Task: estimate the r2SCAN+SOC result for an Ir_Ru center in filled skutterudite Ru4LaAs12 (Im-3) (1 in 8) (remark: doubtful: it includes the strain energy of another functional's geometry).
Answer: substitution energy -0.9 eV

Q: What does optB88-vdW give for an As_Ru center in ruthenium(IV) oxide (P42/mnm) (1 in 8) (remark: doubtful: it includes the strain energy of another functional's geometry)?
A: The substitution energy is 0.9 eV.

Task: estimate the r2SCAN result for a Lu_Ba center (10-fold site) in barium iridate (C2/c) (1 in 6) (remark: doubtful: it includes the strain energy of another functional's geometry).
Answer: substitution energy -1.0 eV

Task: estimate the PBEsol result for a Ta_Nb center in SnNb2Ti (P42/mmc) (1 in 16).
Answer: substitution energy 0.2 eV

Task: estimate the r2SCAN+D3(BJ) result for a Sn_In center (14-fold site) in In3MgCa4 (R-3m) (1 in 12).
Answer: substitution energy -0.5 eV

Q: What does HSE06 give for a Pb_Ag center in AgIrSc2 (P4/mmm) (1 in 8)?
A: The substitution energy is 0.2 eV.

Task: estimate the r2SCAN result for P substituting for Se in La4PtSeS2 (P2/m) (1 in 4).
Answer: substitution energy 0.9 eV

Q: What does r2SCAN+SOC give for an As_Se center (site 2 of 2) in Ti3S4Se2 (P3m1) (1 in 8) (remark: doubtful: it includes the strain energy of another functional's geometry)?
A: The substitution energy is 1.8 eV.

Q: What does LDA give for a Rh_Co center in a sheet of AlCoCl6 (1 in 4) (remark: doubtful: it includes the strain energy of another functional's geometry)?
A: The substitution energy is -0.2 eV.

Task: estimate the LDA result for a Ga_Al center in Al2BeSiN4 (I-42m) (1 in 16) (remark: doubtful: it includes the strain energy of another functional's geometry).
Answer: substitution energy 1.9 eV

Q: What does r2SCAN give for Ag substituting for Cu (site 1 of 2) in NiCu6Zn (P4/mmm) (1 in 24)?
A: The substitution energy is 0.6 eV.

Q: What does vdW-DF-C09 give for a Cu_Cd center (site 1 of 3) in ZnHgCd3S5 (P1) (1 in 9) (remark: doubtful: it includes the strain energy of another functional's geometry)?
A: The substitution energy is 1.4 eV.

Q: What does r2SCAN give for Rb substituting for K in KTlCl2 (R3m) (1 in 7)?
A: The substitution energy is 0.1 eV.

Q: What does r2SCAN+rVV10 give for a Ga_Co center in Al2CuCo2 (R-3m) (1 in 14)?
A: The substitution energy is -0.4 eV.

Q: What does r2SCAN give for an In_Sn center in Sn2ZnNa2S6 (Fdd2) (1 in 8)?
A: The substitution energy is 0.8 eV.

Q: What does PBEsol give for a N_C center (next to 3 Hf and 3 W) in WNb2Hf2C5 (R3m) (1 in 20)?
A: The substitution energy is -1.3 eV.

Task: estimate the r2SCAN result for Sn substituting for Sb in InGa3P3Sb (Pmm2) (1 in 4).
Answer: substitution energy 0.5 eV

Q: What does HSE06 give for Al substituting for Co (6-fold site) in Ti4Co7Ge6 (Im-3m) (1 in 14)?
A: The substitution energy is 2.7 eV.

Task: estimate the r2SCAN+D3(BJ) result for an As_Sb center in InMg2SbN4 (Pmn21) (1 in 4).
Answer: substitution energy -0.5 eV

Task: estimate the BLYP result for W substituting for Hf in HfCoGe2 (P4/nmm) (1 in 8).
Answer: substitution energy 2.4 eV

Task: estimate the HSE06 result for a Ga_Zn center (site 2 of 2) in Zn3BeO4 (Pmn21) (1 in 12) (remark: doubtful: it includes the strain energy of another functional's geometry).
Answer: substitution energy 0.7 eV

Q: What does HSE06 give for a Cl_P center in tantalum phosphide (I41md) (1 in 18) (remark: doubtful: it includes the strain energy of another functional's geometry)?
A: The substitution energy is 2.8 eV.

Task: estimate the HSE06 result for V substituting for Ti in Hf5TiN6 (P-6m2) (1 in 4).
Answer: substitution energy 1.8 eV

Q: What does BEEF-vdW give for an In_Sn center (next to 2 Ge and 2 Sn) in SnGe3 (P-1) (1 in 8) (remark: doubtful: it includes the strain energy of another functional's geometry)?
A: The substitution energy is 0.2 eV.

Q: What does AM05 give for a Sn_Si center (6-fold site) in Al2Fe3Si3 (P-1) (1 in 12) (remark: doubtful: it includes the strain energy of another functional's geometry)?
A: The substitution energy is 1.8 eV.

Task: estimate the PBEsol result for an Ag_Cd center (site 5 of 7) in Cd7Se6Te (R3m) (1 in 21) (remark: doubtful: it includes the strain energy of another functional's geometry).
Answer: substitution energy 1.7 eV

Q: What does SCAN give for a Se_O center (site 2 of 3) in Te4O9 (R-3) (1 in 18) (remark: doubtful: it includes the strain energy of another functional's geometry)?
A: The substitution energy is 3.3 eV.

Task: estimate the optB88-vdW result for Ge substituting for Sn (site 1 of 2) in MgSnO2 (Pmm2) (1 in 6) (remark: doubtful: this method may have relaxed the cell to another structure than the given one).
Answer: substitution energy 0.4 eV

Task: estimate the r2SCAN result for Se substituting for Te (site 4 of 5) in CdHg3ZnTe5 (R3m) (1 in 20).
Answer: substitution energy -0.1 eV

Task: estimate the PBEsol result for a Cd_In center (site 1 of 2) in GaInPAs (P2) (1 in 6).
Answer: substitution energy 0.8 eV

Q: What does r2SCAN+D4 give for a Zn_Hg center in Hg2CdS3 (C2) (1 in 8) (remark: doubtful: it includes the strain energy of another functional's geometry)?
A: The substitution energy is -0.9 eV.

Q: What does N12 give for an As_Co center in L10 PtCo (1 in 16) (remark: doubtful: it includes the strain energy of another functional's geometry)?
A: The substitution energy is -0.1 eV.